Relaxed structures from a DFT study of In on Al's site near the interface of Al2O3 on As-terminated In0.5Ga0.5As(001)

They can include metastable forms and reference structures, such as a clean host or a free molecule. Learned potentials proposed many of the starting structures, and made any amorphous part.

A periodic cell (Al57As56Ga24H4In25O81), relaxed in HSE06:
247
Lattice="11.849 0 0 0 11.7451 0 -0.5169 -0.4714 31.2563" pbc="T T T"
As 0.919 0.723 0.239
As 7.971 2.11 0.235
As 4.162 4.724 0.204
As 8.119 7.743 0.28
As 10.644 4.809 0.39
H 5.262 5.751 0.42
As 0.65 6.479 0.491
As 3.466 9.331 0.647
As 9.603 9.688 0.651
In 11.806 2.747 1.566
In 5.797 8.721 1.555
Ga 2.656 11.457 1.603
Ga 8.532 0.003 1.733
In 5.727 2.923 1.66
Ga 2.622 5.711 1.887
Ga 9.007 5.91 1.853
In 11.695 8.587 1.874
As 4.125 1.286 2.995
As 10.095 1.371 3.104
As 7.386 4.387 3.097
As 4.197 7.176 3.168
As 7.264 10.163 3.199
As 1.425 4.102 3.285
As 1.395 10.108 3.288
As 10.149 7.257 3.499
Ga 8.693 2.806 4.566
In 5.663 11.643 4.628
In 11.592 11.587 4.65
Ga 2.859 2.696 4.654
In 5.722 5.69 4.669
Ga 2.811 8.616 4.658
Ga 8.662 8.72 4.748
In 11.727 5.62 4.765
As 1.436 1.253 6.099
As 7.331 1.329 6.066
As 4.192 4.166 6.14
As 10.041 4.194 6.143
As 7.306 7.179 6.136
As 4.135 10.126 6.124
As 1.464 7.154 6.151
As 10.06 10.139 6.182
In 5.779 2.736 7.631
In 11.693 2.73 7.562
Ga 2.814 5.661 7.568
Ga 8.692 5.706 7.592
In 11.679 8.617 7.603
In 5.73 8.655 7.59
Ga 2.768 11.552 7.615
Ga 8.683 11.611 7.571
As 10.092 1.273 9.026
As 1.428 4.218 9.021
As 4.173 7.125 9.023
As 7.341 10.117 9.032
As 4.164 1.266 9.085
As 7.348 4.238 9.089
As 10.069 7.153 9.075
As 1.418 10.077 9.093
Ga 8.755 2.741 10.484
Ga 2.793 2.779 10.504
In 11.662 5.637 10.511
Ga 2.815 8.56 10.494
Ga 8.683 8.649 10.518
In 5.772 11.536 10.548
In 11.648 11.554 10.537
In 5.723 5.693 10.555
As 1.397 1.341 11.942
As 1.454 7.071 11.946
As 7.405 1.287 11.96
As 10.112 4.133 11.995
As 4.151 4.208 12.043
As 7.318 7.169 12.001
As 4.216 9.988 11.957
As 10.039 10.106 12.009
Ga 2.82 -0.193 13.229
In -0.171 8.549 13.319
In 5.838 2.744 13.434
Ga 8.682 5.614 13.357
Ga 8.73 -0.115 13.52
Ga 2.742 5.638 13.533
In -0.146 2.728 13.568
In 5.77 8.591 13.586
As 1.364 10.187 14.612
As 4.232 1.154 14.712
As 10.13 7.001 14.728
As 7.364 4.233 14.945
As 4.056 7.138 15.016
As 7.395 10.155 14.982
As 10.136 1.291 15.122
As 1.426 4.143 15.132
Ga 8.963 8.629 16.152
Ga 2.692 8.889 16.171
Ga 2.935 2.454 16.312
In 5.629 -0.241 16.437
In 5.621 5.573 16.45
In -0.127 11.344 16.429
Ga 8.743 2.867 16.523
In 11.525 5.64 16.488
As 7.587 7.031 17.388
As 0.715 7.89 17.408
H 8.41 0.286 17.814
As 2.068 0.478 17.757
As 7.31 1.33 17.837
As 4.556 3.514 17.77
As 10.663 9.402 17.825
As 3.727 10.344 17.873
As 9.977 4.416 18.232
H 1.137 7.705 18.85
In 6.314 8.051 19.263
Al 2.99 4.032 19.44
O 9.621 -0.241 19.754
O 1.371 4.705 19.764
O 0.038 1.926 19.92
Al -0.168 3.724 19.856
Al 8.526 5.895 19.856
O 6.75 5.886 19.962
O 6.815 9.89 20.035
Al 1.622 1.047 20.105
O 4.563 0.454 20.347
Al 7.47 1.791 20.293
O 9.177 7.446 20.304
Al 10.415 1.056 20.507
O 9.157 2.346 20.541
O 2.746 2.502 20.484
Al 8.326 10.7 20.523
O 3.761 5.205 20.599
O 6.089 2.845 20.75
Al 4.478 2.071 20.763
Al 5.673 11.007 20.822
Al 5.38 5.882 21.001
O 7.207 0.245 21.14
Al 2.061 5.877 21.066
O 5.149 7.63 21.072
O 1.222 -0.107 21.317
O 2.511 7.56 21.422
O 8.701 5 21.538
O 11.157 3.852 21.585
Al 9.891 8.229 21.641
O 0.315 6.412 21.664
O -0.294 8.956 21.89
O 9.107 9.857 21.869
Al 9.323 3.402 21.989
Al 3.942 8.469 22.071
O 4.702 10.153 22.092
O 10.557 0.742 22.276
Al 1.026 7.873 22.433
Al 0.673 10.436 22.397
O 4.348 2.753 22.492
Al 6.156 3.408 22.484
O 1.946 4.821 22.542
O 6.186 5.215 22.499
O 7.78 2.623 22.65
Al 0.139 4.996 22.654
Al 2.71 3.317 22.906
Al 7.932 5.926 22.868
O 9.229 7.21 23
O 1.997 9.425 23.02
Al 9.723 10.807 23.229
Al 11.41 1.884 23.331
O 1.243 2.476 23.353
O 10.098 3.041 23.657
Al 4.772 11.053 23.656
O 5.881 0.823 23.759
O 4.041 7.784 23.757
O 11.408 10.731 23.843
O 8.485 0.042 24.014
Al 7.493 1.504 23.986
O 3.537 0.586 24.185
O 1.17 7.399 24.15
O 6.077 3.235 24.324
O 11.427 5.205 24.35
O 7.049 7.047 24.307
O 8.316 4.896 24.355
O 6.116 10.088 24.42
Al 4.645 2.006 24.482
O 9.023 9.458 24.535
Al 8.766 7.73 24.637
Al 2.556 8.624 24.612
O 3.216 3.355 24.68
Al 5.343 7.241 24.805
Al 9.932 4.32 24.894
O 3.748 10.027 24.9
O -0.049 1.417 25.011
Al 7.712 10.492 24.988
Al 6.651 4.757 25.059
Al 1.491 2.402 25.262
O 5.052 5.545 25.299
Al -0.149 -0.266 25.411
Al 0.762 6.163 25.356
Al 3.012 -0.248 25.724
O 7.897 1.713 25.783
Al 3.568 4.678 25.861
O 2.415 5.938 25.969
O 9.56 7.029 25.98
Al 5.317 9.899 26.037
O 1.345 10.775 25.955
O 2.444 1.339 26.337
O 4.937 2.034 26.293
O 0.962 3.689 26.286
O 5.305 8.144 26.338
O 9.848 3.49 26.446
O 2.219 8.476 26.362
O 10.312 0.078 26.5
Al 9.519 1.706 26.596
O 7.115 10.287 26.625
Al 6.566 2.421 26.727
O 6.819 4.184 26.712
O 4.416 11.166 26.915
O 0.266 6.758 26.96
Al 10.548 7.61 27.28
O 11.135 9.299 27.297
Al 1.124 9.593 27.375
O 3.486 3.898 27.487
Al 2.124 7.019 27.51
Al 3.502 2.08 27.571
Al 1.109 3.688 28.014
Al 10.629 10.877 28.014
Al 5.195 7.659 28.065
Al 9.687 3.746 28.301
Al 6.756 4.901 28.321
O 3.825 6.564 28.263
Al 7.698 10.055 28.286
O 9.378 1.969 28.366
O 6.905 2.077 28.394
O 6.585 6.633 28.438
O 8.417 8.502 28.398
O 0.472 11.17 28.392
O 1.859 2.169 28.668
O 11.346 4.143 28.686
O 1.677 5.336 28.724
O 1.768 8.49 28.692
O 9.051 11.156 28.739
Al 4.757 11.268 28.675
O 8.457 4.951 28.753
O 4.707 9.197 28.804
O 4.463 1.382 28.928
O 10.322 6.797 28.864
Al 3.618 4.932 28.998
O 6.552 11.216 29.028
Al 8.429 6.893 29.116
Al 7.996 0.854 29.191
O 5.436 4.146 29.204
O 2.988 11.079 29.223
Al -0.095 5.776 29.331
Al 1.558 0.492 29.379
Al 3.065 9.312 29.605
Al 5.694 2.408 29.682
H 9.502 9.419 30.477

A periodic cell (Al57As56Ga24H4In25O81), relaxed in HSE06:
247
Lattice="11.849 0 0 0 11.7451 0 -0.5169 -0.4714 31.2563" pbc="T T T"
As 8.004 2.18 0.143
As 4.191 4.747 0.189
As 0.895 0.725 0.252
As 10.635 4.815 0.315
As 0.636 6.499 0.324
As 8.115 7.807 0.265
H 5.277 5.786 0.422
As 9.627 9.731 0.625
As 3.45 9.348 0.681
In 11.793 2.779 1.54
In 5.75 2.93 1.601
In 5.789 8.751 1.569
Ga 2.64 11.477 1.624
Ga 8.55 0.041 1.692
Ga 2.58 5.749 1.795
Ga 9.03 5.911 1.81
In 11.736 8.556 1.8
As 4.141 1.303 2.976
As 10.096 1.391 3.092
As 7.396 4.388 3.069
As 4.182 7.167 3.14
As 1.431 4.131 3.244
As 7.287 10.187 3.182
As 1.376 10.093 3.279
As 10.161 7.272 3.455
Ga 2.86 2.711 4.619
Ga 8.691 2.81 4.554
In 5.716 5.68 4.635
Ga 2.81 8.606 4.638
In 5.668 11.644 4.61
In 11.579 11.579 4.632
In 11.724 5.626 4.731
Ga 8.671 8.713 4.727
As 1.445 1.242 6.074
As 7.341 1.317 6.062
As 4.201 4.154 6.13
As 10.056 4.186 6.129
As 1.471 7.136 6.142
As 7.312 7.159 6.119
As 4.147 10.109 6.106
As 10.066 10.123 6.18
In 11.701 2.709 7.547
In 5.785 2.716 7.622
Ga 2.819 5.638 7.56
Ga 8.7 5.681 7.581
In 5.734 8.632 7.577
In 11.688 8.594 7.593
Ga 2.778 11.53 7.594
Ga 8.689 11.59 7.569
As 10.11 1.245 9.029
As 1.443 4.182 9.023
As 4.181 7.096 9.026
As 7.354 10.083 9.033
As 4.183 1.228 9.08
As 7.37 4.196 9.093
As 10.086 7.119 9.072
As 1.439 10.043 9.089
Ga 2.811 2.73 10.496
Ga 8.77 2.692 10.506
In -0.175 5.595 10.512
In 5.743 5.657 10.542
Ga 2.818 8.515 10.508
Ga 8.698 8.607 10.513
In 11.67 11.515 10.53
In 5.794 11.503 10.553
As 1.425 1.287 11.95
As 7.437 1.219 12.003
As 10.134 4.09 12.017
As 4.185 4.152 12.029
As 1.453 7.02 11.98
As 7.342 7.118 12.005
As 4.245 9.937 11.962
As 10.067 10.053 12.006
Ga 2.85 11.492 13.232
In 5.87 2.712 13.447
Ga 8.699 5.567 13.378
In -0.196 8.485 13.36
Ga 2.768 5.551 13.521
In -0.125 2.662 13.576
In 5.796 8.535 13.59
Ga 8.779 11.536 13.558
As 1.398 10.113 14.615
As 4.271 1.099 14.717
As 10.103 6.948 14.806
As 7.412 4.175 14.982
As 4.107 7.034 15.007
As 7.457 10.023 15.038
As 10.178 1.214 15.148
As 1.477 4.053 15.136
Ga 2.681 8.729 16.127
Ga 8.935 8.476 16.35
In 5.769 -0.228 16.397
Ga 2.98 2.353 16.351
In -0.095 11.237 16.445
In 5.648 5.473 16.475
In 11.573 5.544 16.466
Ga 8.813 2.808 16.564
As 0.741 7.795 17.429
As 7.348 7.019 17.732
As 3.857 10.217 17.715
As 2.134 0.351 17.805
As 4.572 3.448 17.809
H 8.454 0.258 17.885
As 7.354 1.303 17.898
As 10.721 9.331 17.907
As 10.02 4.381 18.203
H 1.22 7.608 18.85
In 5.681 8.476 19.085
Al 3.048 4.102 19.471
O 9.666 -0.297 19.78
O 0.106 1.923 19.805
O 1.418 4.742 19.801
Al 8.616 6 19.802
Al -0.115 3.728 19.877
O 6.778 9.967 20.023
Al 1.674 1.058 20.11
O 9.657 7.325 20.13
O 4.629 0.5 20.307
Al 7.508 1.803 20.385
Al 10.484 1.044 20.453
O 9.205 2.3 20.501
O 2.783 2.535 20.469
O 3.855 5.333 20.534
Al 8.331 10.696 20.541
Al 4.512 2.113 20.744
O 7.09 6.388 20.731
O 6.127 2.878 20.777
Al 5.7 11.074 20.906
Al 2.081 5.95 21.077
Al 5.391 6.116 21.133
O 4.934 7.81 21.053
O 7.256 0.25 21.233
O 1.282 -0.115 21.309
O 8.83 4.83 21.342
O 2.383 7.653 21.398
O 11.266 3.757 21.618
Al 9.918 8.157 21.564
O 0.341 6.294 21.82
O 9.072 9.752 21.843
O -0.32 8.93 21.9
Al 9.416 3.313 21.982
Al 3.741 8.623 22.122
O 4.633 10.264 22.119
O 10.732 0.89 22.18
Al 7.896 5.867 22.396
Al 0.616 10.446 22.358
O 4.371 2.748 22.51
Al 6.175 3.384 22.539
Al 0.946 7.83 22.496
O 7.811 2.564 22.64
O 2.225 5.007 22.585
O 6.112 5.188 22.594
Al 0.362 4.805 22.786
O 9.035 7.204 22.851
Al 2.816 3.452 22.963
O 1.983 9.465 23.004
Al -0.354 2.018 23.225
O 1.151 2.976 23.34
Al 9.615 10.413 23.373
O 10.116 3.048 23.704
Al 4.721 11.106 23.692
O 5.896 0.832 23.785
O 3.92 7.854 23.784
O 11.308 10.643 23.818
Al 7.572 1.377 23.936
O 8.473 -0.147 24.023
O 3.523 0.662 24.224
O 8.341 5.041 24.157
O 1.022 7.557 24.263
O 6.085 3.302 24.366
O -0.381 5.225 24.405
O 6.016 10.055 24.426
Al 4.681 2.046 24.516
O 6.881 6.957 24.616
Al 8.646 7.44 24.589
O 8.881 9.228 24.559
O 0.284 1.304 24.719
O 3.204 3.348 24.731
Al 2.457 8.718 24.658
Al 9.893 4.424 24.842
Al 6.607 5.016 24.883
Al 5.159 7.278 24.894
O 3.679 10.093 24.926
Al 7.618 10.344 24.987
Al -0.115 -0.252 25.3
Al 1.553 2.437 25.292
O 4.875 5.572 25.27
Al 0.603 6.312 25.468
O 7.938 1.745 25.692
Al 2.981 -0.193 25.763
Al 3.459 4.725 25.889
O 9.666 6.96 25.909
O 1.33 10.765 25.934
O 2.262 5.955 26.021
Al 5.231 9.927 26.063
O 4.96 2.071 26.304
O 10.436 0.272 26.418
O 2.45 1.361 26.415
O 0.918 3.601 26.362
O 9.79 3.599 26.413
O 5.135 8.199 26.403
O 2.175 8.488 26.408
Al 6.6 2.6 26.541
Al 9.51 1.823 26.555
O 6.831 4.372 26.574
O 7.044 10.244 26.621
O 4.38 11.199 26.953
O 0.187 6.807 27.193
Al 10.296 7.782 27.343
O 11.095 9.4 27.253
Al 1.093 9.621 27.397
O 3.477 3.922 27.492
Al 3.547 2.112 27.593
Al 2.129 7.056 27.567
Al 10.675 11.024 27.931
Al 1.104 3.683 28.074
Al 5.152 7.729 28.121
O 6.942 2.17 28.232
Al 6.742 5.008 28.208
O 8.548 8.509 28.206
Al 7.743 10.076 28.228
O 9.41 2.036 28.331
Al 9.671 3.832 28.279
O 3.816 6.604 28.295
O 6.582 6.746 28.436
O 0.508 11.218 28.389
O 11.33 4.238 28.642
O 9.067 11.224 28.601
Al 4.781 -0.433 28.704
O 8.417 5.016 28.72
O 1.715 5.344 28.72
O 1.767 8.556 28.735
O 1.89 2.204 28.751
O 4.524 1.427 28.937
O 10.227 6.868 28.897
O 4.707 9.264 28.877
Al 3.62 4.953 28.997
Al -0.081 5.942 29.036
O 6.6 11.244 28.988
Al 7.999 0.926 29.074
O 5.462 4.221 29.129
Al 8.397 6.932 29.13
O 3.018 11.149 29.295
Al 1.576 0.533 29.418
Al 5.782 2.491 29.57
Al 3.054 9.385 29.657
H 9.503 9.481 30.443

A periodic cell (Al57As56Ga24H4In25O81, charge -1, net moment 1 μB), relaxed in HSE06:
247
Lattice="11.849 0 0 0 11.7451 0 -0.5169 -0.4714 31.2563" pbc="T T T"
As 8.001 2.191 0.119
As 0.885 0.727 0.248
As 4.186 4.753 0.197
As 10.629 4.822 0.317
As 0.631 6.507 0.327
As 8.107 7.814 0.266
H 5.269 5.794 0.432
As 9.621 9.738 0.624
As 3.436 9.35 0.681
In 11.781 2.781 1.539
In 5.749 2.931 1.589
In 5.774 8.754 1.574
Ga 2.628 11.481 1.626
Ga 8.539 0.051 1.681
Ga 2.572 5.752 1.798
Ga 9.021 5.914 1.811
In 11.727 8.559 1.805
As 4.136 1.307 2.971
As 10.082 1.394 3.09
As 7.386 4.389 3.068
As 4.17 7.17 3.145
As 1.42 4.133 3.244
As 7.279 10.194 3.177
As 1.365 10.099 3.284
As 10.152 7.275 3.456
Ga 2.85 2.712 4.619
Ga 8.68 2.812 4.559
In 5.706 5.68 4.638
Ga 2.8 8.61 4.647
In 5.655 11.645 4.612
In 11.565 11.583 4.636
In 11.714 5.626 4.737
Ga 8.659 8.715 4.728
As 1.432 1.247 6.073
As 7.328 1.317 6.063
As 4.189 4.154 6.13
As 10.046 4.186 6.132
As 1.459 7.137 6.146
As 7.301 7.16 6.118
As 4.138 10.11 6.112
As 10.052 10.123 6.181
In 5.769 2.714 7.628
In 11.69 2.71 7.56
Ga 2.808 5.638 7.569
Ga 8.688 5.681 7.588
In 5.727 8.629 7.589
In 11.675 8.596 7.602
Ga 2.763 11.534 7.598
Ga 8.674 11.588 7.577
As 10.095 1.241 9.031
As 1.434 4.182 9.031
As 4.171 7.093 9.031
As 7.344 10.081 9.042
As 4.166 1.227 9.082
As 7.354 4.195 9.092
As 10.074 7.118 9.075
As 1.423 10.05 9.089
Ga 2.798 2.726 10.516
Ga 8.75 2.687 10.51
In 11.667 5.602 10.525
Ga 2.81 8.526 10.511
Ga 8.691 8.603 10.532
In 11.651 11.514 10.547
In 5.726 5.645 10.558
In 5.771 11.497 10.561
As 7.411 1.215 12.001
As 1.41 1.279 11.963
As 4.176 4.136 12.047
As 10.122 4.084 12.005
As 1.451 7.037 11.974
As 7.324 7.114 12.005
As 4.225 9.941 11.975
As 10.06 10.046 12.026
Ga 2.831 11.49 13.273
Ga 8.688 5.557 13.373
In -0.165 8.51 13.394
In 5.842 2.671 13.488
Ga 2.766 5.572 13.52
In -0.143 2.664 13.584
In 5.777 8.527 13.603
Ga 8.736 11.524 13.564
As 1.418 10.112 14.691
As 4.223 1.092 14.774
As 10.096 6.956 14.769
As 7.4 4.167 14.972
As 4.097 7.033 15.023
As 10.142 1.203 15.12
As 1.45 4.104 15.103
As 7.415 10.021 15.052
Ga 2.73 8.738 16.227
Ga 8.912 8.447 16.329
Ga 2.901 2.423 16.361
Ga 8.791 2.782 16.546
In 5.685 5.506 16.492
In 11.546 5.572 16.455
In -0.113 11.296 16.477
In 5.636 11.397 16.46
As 0.718 7.801 17.436
As 7.466 6.949 17.745
As 2.028 0.517 17.752
As 7.297 1.254 17.829
As 4.575 3.466 17.779
H 8.403 0.21 17.862
As 10.689 9.337 17.871
As 3.839 10.118 17.938
As 10.062 4.331 18.193
H 1.132 7.581 18.872
In 5.73 8.431 18.959
Al 3.085 4.098 19.478
O 0.061 1.994 19.797
O 1.473 4.782 19.809
Al 8.722 5.858 19.793
O 9.708 11.431 19.824
Al -0.074 3.791 19.909
O 6.809 9.929 19.989
Al 1.606 1.112 20.08
O 9.724 7.212 20.135
O 4.623 0.489 20.35
Al 7.452 1.769 20.267
Al 10.434 1.119 20.389
O 9.11 2.329 20.365
O 2.784 2.544 20.501
Al 8.341 10.677 20.526
O 3.912 5.303 20.562
O 7.178 6.182 20.69
Al 4.5 2.095 20.802
O 6.126 2.848 20.809
Al 5.708 11.028 20.851
Al 2.154 5.978 21.086
Al 5.486 6.033 21.126
O 5.092 7.724 21.106
O 7.253 0.236 21.186
O 1.091 -0.008 21.315
O 8.961 4.709 21.406
O 2.465 7.692 21.405
Al 9.933 8.107 21.535
O 11.381 3.773 21.663
O 0.41 6.339 21.805
O 9.053 9.694 21.824
O -0.328 8.922 21.881
Al 9.469 3.11 22.003
O 10.507 1.284 22.143
Al 3.896 8.547 22.095
O 4.665 10.227 22.107
Al 0.571 10.454 22.327
Al 7.993 5.77 22.367
Al 0.995 7.88 22.48
O 4.395 2.751 22.556
Al 6.235 3.332 22.573
O 2.283 5.069 22.617
O 6.196 5.144 22.647
O 7.849 2.506 22.707
Al 0.406 4.877 22.803
O 9.045 7.171 22.831
Al 2.862 3.513 22.995
O 1.91 9.525 23.024
Al -0.316 2.158 23.212
O 1.207 3.056 23.405
Al 9.555 10.29 23.385
O 11.223 10.732 23.727
Al 4.72 11.096 23.675
O 5.899 0.81 23.8
O 10.159 3.136 23.786
O 3.916 7.879 23.792
O 8.44 -0.249 24.041
Al 7.592 1.296 23.955
O 3.523 0.666 24.208
O 8.371 5.138 24.218
O 1.04 7.58 24.25
O 6.109 3.289 24.412
O -0.344 5.29 24.42
O 5.985 10.016 24.433
Al 4.685 2.041 24.517
O 0.323 1.315 24.643
Al 8.636 7.314 24.585
Al 2.44 8.761 24.634
O 8.862 9.128 24.579
O 6.852 6.976 24.672
O 3.237 3.362 24.761
Al 9.929 4.501 24.885
Al 6.592 5.048 24.858
Al 5.137 7.293 24.914
O 3.662 10.111 24.921
Al 7.591 10.241 25
Al -0.135 -0.215 25.227
Al 1.563 2.459 25.276
O 4.855 5.582 25.258
Al 0.625 6.365 25.475
Al 2.957 -0.177 25.741
O 7.957 1.732 25.689
Al 3.46 4.739 25.906
O 9.688 6.914 25.925
O 1.292 10.779 25.89
O 2.268 5.973 26.046
Al 5.192 9.928 26.069
O 4.963 2.057 26.307
O 10.458 0.316 26.388
O 2.443 1.37 26.407
O 0.911 3.595 26.371
O 9.781 3.645 26.444
O 5.081 8.206 26.426
O 2.158 8.511 26.393
Al 9.524 1.865 26.539
Al 6.603 2.63 26.483
O 6.819 4.405 26.565
O 7.011 10.207 26.63
O 4.347 11.201 26.958
O 0.2 6.831 27.212
O 11.08 9.411 27.235
Al 10.292 7.784 27.346
Al 1.079 9.641 27.372
O 3.482 3.927 27.502
Al 3.553 2.114 27.58
Al 2.134 7.089 27.571
Al 10.677 11.049 27.889
Al 1.098 3.682 28.08
Al 5.143 7.743 28.14
O 6.946 2.197 28.194
Al 6.735 5.023 28.2
O 8.553 8.513 28.208
Al 7.74 10.079 28.224
O 9.419 2.046 28.326
Al 9.666 3.848 28.293
O 3.805 6.62 28.322
O 6.576 6.762 28.442
O 0.507 11.229 28.371
O 9.065 11.237 28.558
Al 4.777 -0.419 28.702
O 11.328 4.246 28.656
O 8.405 5.028 28.733
O 1.714 5.337 28.734
O 1.768 8.588 28.724
O 1.888 2.207 28.753
O 4.528 1.438 28.932
O 10.227 6.871 28.902
O 4.706 9.282 28.895
Al 7.999 0.946 29.033
Al 3.609 4.96 29.006
Al -0.076 5.949 29.035
O 6.601 11.261 28.974
O 5.461 4.237 29.134
Al 8.395 6.935 29.133
O 3.018 11.17 29.312
Al 1.569 0.54 29.413
Al 5.794 2.505 29.538
Al 3.047 9.407 29.661
H 9.499 9.486 30.442

A periodic cell (Al57As56Ga24H4In25O81, charge -2), relaxed in HSE06:
247
Lattice="11.849 0 0 0 11.7451 0 -0.5169 -0.4714 31.2563" pbc="T T T"
As 7.988 2.197 0.098
As 0.894 0.75 0.239
As 4.187 4.762 0.185
As 10.634 4.834 0.311
As 0.636 6.516 0.316
As 8.109 7.812 0.264
H 5.269 5.805 0.413
As 9.621 9.737 0.625
As 3.44 9.375 0.677
In 11.785 2.796 1.54
In 5.754 2.95 1.576
In 5.775 8.763 1.574
Ga 2.633 11.505 1.624
Ga 8.539 0.064 1.667
Ga 2.578 5.763 1.79
Ga 9.025 5.923 1.812
In 11.732 8.568 1.806
As 4.142 1.329 2.972
As 10.08 1.409 3.085
As 7.387 4.404 3.069
As 4.17 7.185 3.145
As 1.423 4.152 3.244
As 7.28 10.211 3.173
As 1.367 10.119 3.281
As 10.156 7.286 3.458
Ga 2.853 2.734 4.623
Ga 8.681 2.828 4.564
In 5.709 5.699 4.643
In 11.566 11.604 4.639
In 5.659 11.663 4.616
In 11.719 5.644 4.747
Ga 2.802 8.63 4.651
Ga 8.663 8.734 4.729
As 1.43 1.274 6.076
As 7.328 1.338 6.07
As 4.189 4.177 6.136
As 10.046 4.204 6.139
As 7.303 7.183 6.12
As 4.14 10.131 6.117
As 1.461 7.161 6.154
As 10.052 10.145 6.184
In 5.768 2.736 7.641
In 11.692 2.734 7.578
Ga 2.809 5.663 7.585
Ga 8.689 5.704 7.599
In 11.677 8.622 7.616
In 5.732 8.651 7.602
Ga 2.761 11.559 7.605
Ga 8.675 11.608 7.59
As 10.094 1.263 9.044
As 1.434 4.209 9.048
As 4.173 7.12 9.044
As 4.162 1.25 9.09
As 7.351 4.223 9.099
As 10.074 7.143 9.084
As 1.419 10.086 9.098
As 7.347 10.105 9.057
Ga 2.794 2.745 10.541
Ga 8.745 2.713 10.526
In 11.669 5.636 10.549
Ga 2.815 8.569 10.523
In 5.722 5.666 10.582
Ga 8.698 8.628 10.558
In 5.764 11.519 10.58
In 11.648 11.544 10.58
As 7.402 1.239 12.009
As 1.412 1.3 11.996
As 10.12 4.11 12.011
As 1.456 7.089 11.975
As 7.319 7.144 12.019
As 4.221 9.974 12.002
As 4.177 4.15 12.065
As 10.065 10.069 12.058
Ga 2.835 11.518 13.335
Ga 8.686 5.584 13.386
In -0.122 8.567 13.443
In 5.824 2.659 13.529
Ga 2.769 5.62 13.517
Ga 8.714 -0.198 13.591
In -0.151 2.696 13.612
In 5.78 8.559 13.636
As 10.098 7.003 14.755
As 1.443 10.152 14.782
As 4.182 1.14 14.855
As 7.392 4.182 14.973
As 4.102 7.051 15.038
As 10.131 1.217 15.122
As 1.428 4.197 15.083
As 7.376 10.076 15.094
Ga 8.927 8.5 16.312
Ga 2.767 8.742 16.312
Ga 2.799 2.531 16.403
Ga 8.781 2.785 16.541
In 5.714 5.54 16.516
In 11.515 5.621 16.469
In -0.072 11.416 16.566
In 5.521 11.374 16.568
As 0.705 7.831 17.461
As 2.067 0.634 17.731
As 7.58 6.923 17.71
H 8.378 0.199 17.849
As 7.28 1.251 17.82
As 4.565 3.503 17.795
As 10.69 9.389 17.861
As 3.905 9.94 18.125
As 10.086 4.307 18.203
H 1.083 7.589 18.904
In 5.834 8.366 18.867
Al 3.079 4.089 19.51
O 1.471 4.787 19.814
Al 8.748 5.837 19.757
O 0.035 1.999 19.852
Al -0.063 3.779 19.919
O 9.707 11.424 19.852
O 6.829 9.896 19.975
Al 1.582 1.117 20.058
O 9.709 7.211 20.142
Al 7.453 1.751 20.247
O 4.617 0.482 20.351
Al 10.433 1.106 20.423
O 9.107 2.319 20.369
Al 8.333 10.665 20.53
O 2.78 2.572 20.617
O 3.889 5.254 20.664
O 7.187 6.072 20.65
Al 4.522 2.09 20.789
O 6.145 2.85 20.798
Al 5.693 10.989 20.802
Al 2.142 5.942 21.128
Al 5.504 5.975 21.131
O 5.162 7.66 21.138
O 7.232 0.22 21.166
O 1.049 -0.038 21.258
O 9.03 4.708 21.421
O 2.505 7.649 21.463
Al 9.918 8.115 21.534
O 11.426 3.767 21.692
O 0.374 6.433 21.733
O 9.037 9.69 21.841
O -0.358 8.951 21.915
Al 9.457 3.089 22.007
Al 3.975 8.49 22.088
O 4.681 10.19 22.096
O 10.469 1.298 22.182
Al 8.009 5.746 22.342
Al 0.551 10.481 22.331
Al 1.006 7.931 22.467
O 4.436 2.717 22.555
Al 6.242 3.305 22.575
O 2.067 4.903 22.611
O 7.849 2.486 22.708
Al 0.238 5.028 22.731
O 6.223 5.12 22.665
Al 2.791 3.347 22.844
O 9.034 7.164 22.824
O 1.868 9.541 23.044
Al -0.358 2.152 23.273
O 1.356 2.517 23.347
Al 9.571 10.283 23.392
O 11.225 10.809 23.735
Al 4.738 11.076 23.658
O 5.904 0.793 23.799
O 10.141 3.208 23.752
O 3.923 7.866 23.799
Al 7.592 1.268 23.946
O 8.438 -0.273 24.042
O 3.538 0.629 24.19
O 8.361 5.157 24.218
O 1.065 7.533 24.22
O 6.126 3.268 24.421
O -0.36 5.3 24.404
O 5.994 10 24.438
Al 4.664 2.042 24.479
Al 8.619 7.29 24.579
Al 2.443 8.746 24.614
O 8.884 9.108 24.59
O 3.226 3.358 24.678
O 6.837 6.979 24.688
Al 6.579 5.042 24.835
O -0.012 1.501 24.927
Al 9.904 4.524 24.896
Al 5.122 7.269 24.932
O 3.662 10.088 24.915
Al 7.602 10.216 25.009
Al 1.551 2.437 25.225
O 4.847 5.556 25.249
Al -0.194 -0.168 25.275
Al 0.673 6.324 25.46
Al 2.956 -0.192 25.712
O 7.979 1.725 25.667
Al 3.424 4.698 25.849
O 9.668 6.865 25.923
O 1.262 10.821 25.877
O 2.326 6.021 26.038
Al 5.189 9.915 26.063
O 4.955 2.052 26.279
O 1.034 3.696 26.292
O 10.337 0.173 26.43
O 2.433 1.366 26.359
Al 6.604 2.628 26.427
O 9.805 3.621 26.427
O 5.064 8.195 26.437
O 2.125 8.534 26.372
Al 9.562 1.824 26.5
O 6.831 4.401 26.546
O 7.012 10.186 26.639
O 4.338 11.193 26.945
O 0.208 6.795 27.186
Al 10.317 7.732 27.325
O 11.082 9.36 27.265
Al 1.066 9.653 27.359
Al 3.555 2.108 27.532
O 3.487 3.921 27.478
Al 2.149 7.108 27.555
Al 10.638 10.98 27.931
Al 1.128 3.693 28.02
Al 5.15 7.736 28.149
O 6.943 2.187 28.157
Al 6.742 5.004 28.181
O 8.539 8.498 28.227
Al 7.723 10.063 28.244
O 9.424 2.019 28.296
Al 9.672 3.82 28.263
O 3.803 6.63 28.342
O 6.578 6.741 28.442
O 0.479 11.215 28.37
O 11.344 4.218 28.612
O 9.048 11.2 28.641
Al 4.766 -0.417 28.684
O 1.87 2.195 28.696
O 8.413 5.003 28.72
O 1.721 5.327 28.723
O 1.773 8.59 28.707
O 4.512 1.437 28.905
O 10.235 6.84 28.887
O 4.709 9.28 28.897
Al 7.996 0.942 29.009
Al 3.616 4.955 28.979
Al -0.066 5.919 29.019
O 6.582 11.266 28.964
O 5.461 4.228 29.118
Al 8.399 6.916 29.125
O 3.004 11.167 29.291
Al 1.555 0.542 29.385
Al 5.791 2.493 29.496
Al 3.046 9.407 29.649
H 9.512 9.466 30.445
